formula, space group, method, mean electron effective mass [electron masses]
Li5InF8, I-4m2, DFT-HSE06, 0.77